- Cs<sub>2</sub>RbYF<sub>6</sub> (cesium rubidium yttrium fluoride) [Fm-3m]: r2SCAN meta-GGA (remark: has imaginary modes) wavenumber of the most imaginary phonon mode -72 cm^-1, frequency of the highest phonon mode 492 cm^-1
- Pt<sub>3</sub>Ge (platinum germanide) [I4/mcm]: r2SCAN meta-GGA (remark: has imaginary modes) wavenumber of the most imaginary phonon mode -44 cm^-1
- AuSb<sub>2</sub>O<sub>6</sub> [P4<sub>2</sub>/mnm]: r2SCAN meta-GGA (remark: has imaginary modes) wavenumber of the most imaginary phonon mode -191 cm^-1
- Na<sub>2</sub>NpGeO<sub>6</sub> [P4<sub>2</sub>/m]: r2SCAN meta-GGA (remark: has imaginary modes) wavenumber of the most imaginary phonon mode -39 cm^-1, frequency of the highest phonon mode 909 cm^-1, highest LO phonon frequency at Γ 906 cm^-1